Calculated properties

## C(0001) (graphite), one impact of a neutral 5 eV Ar atom, incidence angle 45° from the surface normal, impact parameters 1.26 and 0.43 Å to two top-layer C atoms, slab at 0 K, depth measured from the topmost host atom, positive inward
r2SCAN molecular dynamics results
remark: one trajectory, not a mean
instantaneous separation r between the projectile and its nearest neighbour at 1.3 fs: 3.49 Å
instantaneous separation r between the projectile and its nearest neighbour at 15.6 fs: 3.01 Å
instantaneous separation r between the projectile and its nearest neighbour at 28.6 fs: 2.57 Å
instantaneous separation r between the projectile and its nearest neighbour at 44.2 fs: 2.31 Å
instantaneous separation r between the projectile and its nearest neighbour at 62.4 fs: 2.54 Å
instantaneous separation r between the projectile and its nearest neighbour at 80.6 fs: 2.82 Å

## initially bare Cu(111), after adding 9.1 Cl per nm², one impact of a neutral 25 eV Ar atom, incident along the normal, on a line that passes 0.30 Å from Cu 0.5 Å below the top and 1.30 Å from Cu 2.5 Å below the top, slab at 0 K, depths below the host's highest atom, negative above it
r2SCAN molecular dynamics results
remark: one trajectory, not a mean
instantaneous separation r between the projectile and its nearest neighbour at 1.2 fs: 3.72 Å
instantaneous separation r between the projectile and its nearest neighbour at 7.1 fs: 3.37 Å
instantaneous separation r between the projectile and its nearest neighbour at 13 fs: 2.96 Å
instantaneous separation r between the projectile and its nearest neighbour at 19 fs: 2.31 Å
instantaneous separation r between the projectile and its nearest neighbour at 25.1 fs: 1.68 Å
instantaneous separation r between the projectile and its nearest neighbour at 30.8 fs: 1.39 Å